compound; system; functional; bond distance between Ba and the ammonia nitrogen [Å]; shortest Ba–O_w bond distance [Å]; longest Ba–O(H2O) bond [Å]
[Ba(NH₃)(H₂O)₈]²⁺ in aqueous solution; capped square antiprismatic, singlet; B3LYP-D4/C-PCM with no outer waters; 2.914; 2.824; 2.915